First-principles data

[HSE06] Ge₄SPoTe₂ (space group No. 42), (001) biaxial strain, ε = +2.4%: largest Po–ligand distance in the first coordination shell = 3.114 Å, ε⊥ (normal to the (001) plane) = -1.605 %
[HSE06] CsPo (space group No. 55): largest Po–ligand distance in the first coordination shell = 2.980 Å